First-principles data

With r2SCAN with HSE06 band edges, we obtain for a B(i) center in rutile stannic oxide [P4_2/mnm] (remark: a lower state may be missing) a most positive thermodynamically stable charge state of 3 e and a lower end of the stable charge-state range of 0.00 e.
With r2SCAN+rVV10, we obtain for the band of the N-H stretch of hydrogen-bonded NH2 bonded to Hf and Si (one mode per cell) at the reacting site after the step N-HfCl3* + NH3 → N-HfCl2(NH2)* + HCl (earlier: HfCl4 binds at N-H and loses Cl as HCl) on (0001)-oriented β-Si3N4 with 6.0 NH2 and 6.0 NH surface species per nm² (1.5 nm² surface cell) (remark: such values missed their lab check in r2SCAN+rVV10; the product may have lower forms; rough for a hydrogen-bonded group) a Morse-estimated fundamental ν01 of 3003 cm⁻¹.
Calculations on the reaction B(NH2)(g) + e⁻ → B(g) + NH2⁺(g) + 2e⁻ with CCSD(T)//ωB97X-D3(BJ) (remark: not checked against measurements) yield a 0 K thermochemical limit for the reaction of 16.63 eV.
Calculations on a dangling bond on an O atom bonded to two Hf, near the interface between amorphous HfO2 and 1L WSe2 (1.2 Å deep in a-HfO2, measured from interface 2) with HISS (remark: one site in one model; shallow levels aren't counted) yield an energetically favoured defect charge q throughout the energy gap of single-layer WSe2 of -1 e.
With PBE0-D3(BJ)//ωB97X-D3(BJ), we obtain for the gas-phase ion-pair process e⁻ + PtO(OH)2 → PtO(OH)⁺ + OH⁻ + e⁻ (remark: not checked against measurements) a 0 K thermochemical limit for the reaction of 10.52 eV.
Calculations on the reaction MoCl5 → MoCl4* + Cl* at a full inhibitor layer of bis(dimethylamino)dimethylsilane (bound by SiMe2(NMe2)2 → SiC4H12N* + C2H6N*; 1.3 per nm²) on bare W(110) (1.48 nm² cell) with optB88-vdW//r2SCAN+rVV10 (remark: not checked against measurements; an unconfirmed saddle; the inhibitors move aside, over an unknown barrier) yield an energy of the transition state with respect to the separated reactants of -3.39 eV and a shift of the transition-state energy by the inhibitor, inhibited less uninhibited surface, each at its best site of 2.61 eV.
With RPBE//rev-vdW-DF2, we obtain for the elementary step W(CH3)6* + * → W(CH2)(CH3)5* + H* on tetragonal WSi2(112) with Si termination (remark: this method puts whole depositions too far uphill) a reaction energy with each species adsorbed separately of -0.90 eV.
Calculations on randomly placed interstitial O atoms in RuAl [Pm-3m] (2.8 per 100 lattice sites) with GGA-PBEsol yield an atomic RMSD from ideal lattice sites of 0.09 Å, a largest principal strain against the perfect crystal at equal volume (in any cell, uncertain by up to 2 points) of 0.5 %, an average interstitial–Al coordination number of 2 and an average interstitial–Ru coordination number of 4.
With RPBE, we obtain for Cu replacing Ru at the coincidence heterointerface of RuAl(110) and the Ti-terminated (111) face of TiN (interfacial solute density of one atom per 1.64 nm², 13:21 surface cells in coincidence at 11.3°, TiN side strained by 1.7% and -1.2%) (remark: not checked against measurements; an idealized interface, with no sites tried inside the TiN) an energy change on moving the solute from a substitutional site in bulk RuAl to the most stable segregation site of 0.01 eV.
Calculations on the Al(Hf)-H(i) complex in baddeleyite-type hafnium dioxide (total magnetization (μB): 1 for q = -1, 0 for q = -2, metastable minimum for q = -1) with HISS (remark: one charge is never the lowest (negative U); it has rearranged away from the named sites; such values missed their lab check) yield a relaxation energy in charge state -1, from the equilibrium geometry of charge state -2 of 1.84 eV and a relaxation energy in charge state -2, from the equilibrium geometry of charge state -1 of 2.11 eV.
Calculations on the Al(In)-C(O) complex in bixbyite indium sesquioxide (charge +2, C1 symmetry, local vibrational mode: the 2nd highest of 7, an asymmetric O-C-O stretch) with r2SCAN meta-GGA (remark: its lab check passed, but had no case like this; the structure may be metastable in r2SCAN) yield a harmonic vibrational frequency shift on substituting ¹³C for the defect's ¹²C of -36.2 cm⁻¹.
Calculations on an N vacancy near the interface of pseudomorphic Al0.25Ga0.75N on GaN(0001) (1.6 Å into the GaN from interface 1, the Ga face, (0001), of GaN against Al0.25Ga0.75N, at a site bonded to 4 Ga, Fermi level at the VBM of GaN, against N2 molecules) with HSE06 hybrid DFT (remark: one site in one model; not checked against measurements) yield a defect formation energy in charge state +3 of 0.17 eV, a defect formation energy in charge state +2 of 0.67 eV, a defect formation energy in charge state +1 of 1.08 eV, a defect formation energy in charge state 0 of 4.16 eV and a defect formation energy in charge state -1 of 7.30 eV.
Calculations on gaseous LiF (name: lithium fluoride) with ωB97X-D3(BJ) yield a Li partial atomic charge (Hirshfeld) of 0.62 e and a F partial atomic charge (Hirshfeld) of -0.62 e.
Calculations on the Al(Si)-Co(i) complex in c-elemental silicon (charge 0, spin 1, about C3v symmetry, nucleus: Si with 3 Si at 2.35 Å, 1 Al at 2.47 Å and 1 Co at 2.70 Å, 2.7 Å from the atom with the most spin, mean of 3 alike) with r2SCAN on HSE06 geometries (remark: the isotropic part lacks core polarization) yield an isotropic ²⁹Si hyperfine parameter A_iso of -18.1 MHz and a silicon-29 dipolar hyperfine coupling constant (A∥ − A_iso)/2 of -1.65 MHz.
Calculations on the reaction H2O2 + GeHF2(SiH3) → H2O + GeHF2(OSiH3) in aqueous solution (undissociated solutes at 1 mol L⁻¹ in pure water, no explicit solvent molecules) with r2SCAN-D4/SMD//B3LYP-D4 (remark: checked against only a few measurements) yield a ΔG of reaction (25 °C) of -434.5 kJ/mol.
Calculations on Ir(111) with Si in a quarter of its top layer with RPBE (remark: the added element's arrangement is assumed) yield an electron work function of 5.1 eV.
Calculations on the reaction SiH3I* → SiH3* + I* on Co/Si-terminated CoSi(100) with r2SCAN+rVV10//rev-vdW-DF2 (remark: not checked against measurements; the slab's lower magnetic state isn't used) yield a reaction energy with each species adsorbed separately of -0.18 eV.
Calculations on interstitial H in amorphous In-Ga-Zn oxide (In:Ga:Zn = 2:1:1) (171-atom sample no. 6) with r2SCAN + transition-state theory (remark: a learned potential made the glass; the activation energy is too high, to judge by measurements) yield an Arrhenius Ea of defect diffusivity D, charge +1, 100–400 °C of 1.20 eV and a log₁₀(D₀ / cm² s⁻¹) for charge state +1, 100–400 °C of -2.0.
With LAK on r2SCAN geometries, we obtain for a Ga atom (neighbours O at 1.80, 1.83, 1.87 and 1.91 Å; nearest metal Zn at 3.05 Å; 4.17 Å from the defect) at an O vacancy (charge +1; the missing O was bonded to 1 In, 1 Ga and 1 Zn; nearest metals Ga at 1.7 Å, Zn at 2.0 Å, In at 2.5 Å, Ga at 3.1 Å and In at 3.5 Å) in amorphous InGaZnO_x (In/Ga/Zn molar ratio 1/3/2) (remark: not checked against measurements; a learned potential made the glass; the isotropic part lacks core polarization; this form is never the stable one in HSE06) a Fermi contact term of the ⁶⁹Ga nucleus of 51.4 MHz, a ⁶⁹Ga hyperfine tensor eigenvalue closest to zero of 46.9 MHz, a principal ⁶⁹Ga hyperfine coupling constant of intermediate magnitude of 47.1 MHz and a ⁶⁹Ga hyperfine principal value (largest in magnitude) of 60.3 MHz.
Calculations on C2H2 adsorbed on the (111) facet of NiSi2 with Si as the terminating layer with detailed balance with unit sticking on r2SCAN+rVV10//rev-vdW-DF2 (remark: the same calculation in rev-vdW-DF2 missed its lab check on binding energies) yield a log10 k_des (s⁻¹) at 200 °C of -4.6, a log10 k_des (s⁻¹) at 300 °C of -0.8 and a log10 k_des (s⁻¹) at 400 °C of 1.9.
With harmonic transition-state theory on RPBE//rev-vdW-DF2, we obtain for the reaction AlH2(N(CH3)3)* → AlH2* + N(CH3)3* on Al/Sc-terminated Al3Sc(111) a log10 k_fwd (s⁻¹) at 200 °C of 8.3, a log10 k_fwd (s⁻¹) at 300 °C of 9.2, a log10 k_fwd (s⁻¹) at 400 °C of 9.9 and a log10 of the reverse reaction rate per site in s⁻¹ at unit coverages and 300 °C of 10.5.
Calculations on the reaction O-H* + HfI4 → O-HfI3* + HI (first ligand exchange) on α-Al2O3(0001), hydroxylated, 15.3 bridging OH groups/nm² (1.37 nm² supercell) with r2SCAN+rVV10 yield a transition-state Bader charge of the reacting H atom of 0.24 e, a transition-state Bader charge of the reacting Hf atom of 2.40 e and a transition-state Bader charge of the reacting I atom of -0.31 e.
With DD-PBE0, we obtain for an interstitial O2 molecule in amorphous Ga2O3 (at a site beside a void where it rests at charge 0 as a triplet O2 molecule, with O bonded to no metal, and O bonded to no metal) (remark: a learned potential made the glass; not checked against measurements, and a related check on crystals missed; one site in one model) an Ec − ε(0/2-) of 1.62 eV, an Ec − ε(0/-) of 0.86 eV and an Ec − ε(-/2-) of 2.38 eV.
With HSE06 on r2SCAN geometries, we obtain for a Zn atom (bonded to 4 O at 1.93 to 2.00 Å) in amorphous InGaZnO4 of low density (5.53 g/cm³) (defect-free, quenched sample 7) (remark: such values missed their lab check; a learned potential made the glass; the sign means little, as η is near 1) a ⁶⁷Zn C_Q of -18.2 MHz.
Calculations on the gas-phase reaction Al(dmap)(CH3)2 → Al(CH3N(CH2)CH2CH(CH3)O)(CH3) + CH4 (dmap: 1-dimethylamino-2-propoxide) with ωB97M-V//PBE0-D3(BJ) (remark: not checked against measurements) yield a reaction enthalpy ΔrH at T = 298 K of 102.2 kJ/mol.
With r2SCAN on HSE06 geometries, we obtain for an Al(N) center in wurtzite aluminium nitride [P6_3mc] (charge -1, spin 1/2, about Cs symmetry, nucleus: Al with 4 Al at 2.25 to 2.27 Å, part of the defect and with the most spin) (remark: the isotropic part lacks core polarization) an isotropic component of the aluminum-27 hyperfine interaction of 19.9 MHz and an axial part b of the aluminum-27 hyperfine interaction (A∥ = A_iso + 2b) of 60.8 MHz.
With r2SCAN + spin-orbit coupling, we obtain for MnP-type molybdenum monoarsenide (r2SCAN-relaxed structure, b < a < c) a ballistic conductance per unit area across the (111) plane of 0.404 ×10¹⁵ S/m².
Calculations on one Ne atom in organosilicate glass (SiCOH) with one methyl group to three Si (modelled as Si30C10O55H30) (at one cell's bottleneck, centred 2.05 Å from the nearest atom of the undisturbed glass, closest contact Ne to H 2.22 Å) with rev-vdW-DF2 on r2SCAN+rVV10 geometries (remark: not checked against measurements; the glass is a bond-switching model) yield a percolation barrier for permeation through the glass, measured from the free gas of 0.04 eV and a bottleneck energy of the easiest diffusion path through the glass, relative to the most stable site of 0.10 eV.
With DD-PBE0 on HSE06 geometries, we obtain for a Ti(Si) center in sinoite (disilicon dinitride oxide) (charge -2, spin 1, about C1 symmetry, nucleus: Si with 1 O at 1.64 Å and 3 N at 1.64 to 1.75 Å, 3.01 Å from the atom with the most spin) (remark: this charge is never the stable one; the ground state is unsure) a Voronoi spin population of the atom of 0.011 electrons.
Calculations on the unimolecular decomposition of the free SiHBrI cation to Br + SiHI⁺ with ωB97M-V//ωB97X-D3(BJ) (remark: not checked against measurements) yield a dissociation energy at 0 K of 3.84 eV.
With r2SCAN meta-GGA, we obtain for N on O's site in amorphous In-Ga-Zn oxide (In:Ga:Zn = 4:2:3) (at an O site originally bonded to Zn at 2.08 Å, In at 2.11 Å, In at 2.18 Å, In at 2.21 Å) (remark: a learned potential made the glass; not checked against measurements, and a related check on crystals missed; the RPA puts such levels lower in energy; one site in one model) an Ec − ε(+/-) of 0.58 eV.
Calculations on a pair of neutral Be and Sb atoms in vacuum (collision: head-on, energy: CM frame, electronic state: lowest found) with scalar-relativistic ωB97M-V (remark: not checked against measurements) yield a r_min(E = 1000 eV) of 0.3718 Å and a r_min(E = 3000 eV) of 0.2317 Å.